formula & symmetry & method & energy of mixing from Fe6Co and Mo6Co in the I4/mmm structure [meV/atom] \\
\hline
Fe9Mo3Co2 & Amm2 & MACE-MPA-0 (machine-learned potential) & 80.27 \\